First-principles data

crystal & system & theory & remark & result \\
\hline
clean (111)A surface of GaAs with 2×2 reconstruction & neutral B atom on Ga's site, 1.66 nm² cell & RPBE//r²SCAN+rVV10 & r2SCAN+rVV10 missed its lab check & segregation energy from the fifth atomic layer to the top atomic layer (negative if favourable) -0.01 eV; segregation energy from the fifth atomic layer to the third atomic layer (negative if favourable) -0.17 eV \\
hydrogen-terminated 4H-SiC(11-20) surface & neutral S atom on C's site, 1.07 nm² cell & HSE06-D3(BJ)//r²SCAN+rVV10 & r2SCAN+rVV10 missed its lab check; the dopant has lost some of that site's bonds & segregation energy from the fifth atomic layer to the top atomic layer (negative if favourable) -1.53 eV; segregation energy from the fifth atomic layer to the top atomic layer, with that site's H gone to the gas as ½ H2 (negative if favourable) -2.26 eV \\